Calculated properties

4H-silicon carbide in #186, Sc<sub>Si</sub>, 4H polytype, quasi-cubic (k) Si site, charge -1, no free-carrier scattering, 1e20 defects/cm³, averaged over directions by HSE06 (partly with r2SCAN force constants) + T-matrix and Boltzmann transport (remark: the same calculation in r2SCAN missed its lab check on dopants that give free carriers; the defect's scattering is probably a little low; from a small supercell, whose images affect the defect strongly) => phonon thermal conductivity at room temperature with mean free paths limited to 20 nm by boundary scattering 26.5 W/m·K, phonon thermal conductivity at room temperature with mean free paths limited to 100 nm by boundary scattering 57.9 W/m·K, phonon thermal conductivity at room temperature with mean free paths limited to 1000 nm by boundary scattering 106 W/m·K